LuThO2N (space group P3m1)
functional: HSE06
mean atomic volume: 14.5 Å³/atom